the gas-phase oxidative addition MoCp2 + SiH2Cl2 → Mo(SiH2Cl)Cp2Cl was studied in ωB97X-D3(BJ) (remark: spin-contaminated), where its entropy of activation at 298 K and 1 bar (singlet pathway, from separated reactants) equals -189.8 J/(mol K) and its ZPE(TS) − ΣZPE(isolated reactants) for the singlet path equals 5.3 kJ/mol.
the gas-phase abstraction Zn(C2H5)2 + H → Zn(C2H4)(C2H5) + H2 was studied in ωB97X-D3(BJ), where its entropy of activation at 298 K and 1 bar (doublet pathway, from separated reactants) equals -86.6 J/(mol K) and its zero-point vibrational energy contribution to the enthalpy of activation from separated reactants along the doublet path equals -6.9 kJ/mol.
the gas-phase proton-transfer reaction Al(CH3)2Cl + HCOOH → Al(HCOO)(CH3)2 + HCl was studied in ωB97X-D3(BJ), where its entropy of activation at 298 K and 1 bar (singlet pathway, from separated reactants) equals -164.5 J/(mol K) and its ZPE(TS) − ΣZPE(isolated reactants) for the singlet path equals -5.1 kJ/mol.
the gas-phase protolysis RhCp(CO)2 + HI → RhI(CO)2 + CpH was studied in ωB97X-D3(BJ), where its entropy of activation at 298 K and 1 bar (singlet pathway, from separated reactants) equals -150.1 J/(mol K) and its ZPE(TS) − ΣZPE(isolated reactants) for the singlet path equals -1.2 kJ/mol.